| compound | symmetry | method | mean atoms-in-molecules (AIM) basin volume for Cs [Å^3] | mean atoms-in-molecules (AIM) basin volume for Ag [Å^3] | mean atoms-in-molecules (AIM) basin volume for Cl [Å^3] |
|---|---|---|---|---|---|
| Cs2AgCl3 | Pnma | r2SCAN+rVV10 | 37.3 | 22.9 | 33.6 |